According to DFT (PBEsol), HI2K (No. 140) has a lowest optical-branch frequency at the BZ center (negative for an imaginary mode) of 26.22 1/cm, an average ε∞ of 3.662, a n_avg (long-wavelength limit, mean over directions) of 1.914 and a signed birefringence (nε − nω) of -0.307.
At the hybrid DFT (HSE06) level, FO4Rb3 (No. 139) shows an incompressibility of 22 GPa.
According to DFT (PBEsol), LuO4W (No. 13) (+0.8% biaxial strain parallel to (010)) has a lowest optical-branch frequency at the BZ center (negative for an imaginary mode) of 77.73 1/cm.
At the DFT (r2SCAN) level, LiRhSe2 (No. 164) shows an orientationally averaged effective hole mass (harmonic average) of 0.872 m_e.
At the DFT (r2SCAN) level, Co2NiSn4 (No. 166) (remark: without LO-TO splitting) shows a maximum zone-center phonon frequency (no LO-TO splitting) of 225 1/cm.
According to HISS, Co4Ga3Mn (No. 166) (-1.2% biaxial strain parallel to (0001)) has a DOS within ~0.2 eV of EF of 0.321 states/eV per atom, a spin polarization near EF of -44.97 % and a largest on-site spin moment of 4.160 Bohr magnetons.
At the PET-OMat-S (machine-learned potential) level, CeCoIrGe2 (I-4m2) shows an isotropic shear modulus μ (Hill approximation) of 67.22 GPa, an E_VRH of 171.2 GPa, a single-crystal elastic constant C11 of 196.7 GPa, a single-crystal elastic constant C12 of 86.45 GPa, a single-crystal elastic constant C13 of 93.26 GPa and a single-crystal elastic constant C33 of 196.1 GPa.
At the Stillinger-Weber (force field) level, ordered HgSe0.5Te0.5 (No. 156) (+0.75% [1-100] uniaxial strain) shows an E_strain of 0.244 meV per atom and a uniaxial stress (tension positive) of 0.334 GPa.
At the DFT (PBEsol) level, CoH6La (No. 166) (ε_biax = -1.5% in the (0001) plane, all other strains zero) shows an E_strain of 2.696 meV per atom and an avg. in-plane stress (+ = tension) of -3.325 GPa.
According to OFR2, HfN2Nb (No. 164) (remark: doubtful: it includes the strain energy of another functional's geometry) has a formation energy from the elements of -1.65 eV/atom.
At the DFT (PBEsol) level, Cu2W (No. 191) (remark: without LO-TO splitting) shows a maximum zone-center phonon frequency (no LO-TO splitting) of 272 1/cm.
According to HISS, NbV2Mn3Al6 (Imm2) has an alloy formation enthalpy from the F-43m parent compounds VMnAl2 and NbMnAl2 of 9.585 meV per atom.
At the EAM (force field) level, TiFe4Au (F-43m) (remark: without LO-TO splitting) shows a maximum zone-center phonon frequency (no LO-TO splitting) of 427 1/cm.
According to r2SCAN+D4, AlIO6Ra (No. 149) has a volume of 14.8 Å³ per atom.
According to DSH, Mg2STe (P3m1) has a theoretical bandgap energy of 2.90 eV.
At the hybrid DFT (HSE06) level, AgCr4NiTe8 (No. 216) (remark: doubtful) shows a largest on-site spin moment of 3.259 Bohr magnetons.